DFT results

Zn6Hf6O in Fd-3m
functional: r²SCAN
remark: metallic, and in good metals electrons carry most of the heat
B/G: 1.98
vl: 4.37 km s⁻¹
transverse sound velocity: 2.40 km s⁻¹
Debye sound velocity vD: 2.68 km s⁻¹
characteristic Debye temperature Θ: 316 K
minimum lattice thermal conductivity: 0.80 W/(m·K)